DFT results

At the r²SCAN level, ErZrOs2 [No. 123] (remark: 4f moments left out) shows a net spin moment of 0.00 μB/atom.